Simulation summary

orthorhombic Au2SiSe2S (space group Cmc21, #36) by DFT-PBEsol -> calculated min. direct gap 0.915 eV
monoclinic Ag2SiSe3 (space group Cc, #9), under 6 GPa by DD-PBE0 -> calculated min. direct gap 1.980 eV